First-principles data

Task: estimate the r2SCAN+rVV10 result for Pb5(AsO4)3Cl (P63/m).
Answer: ρ 7.42 g/cm³, energy relative to the most stable decomposition products -26 meV/atom and cohesive energy 4.39 eV per atom
In the lab, it shows a density of 7.24 g/cm³ (mimetite, from specific gravity).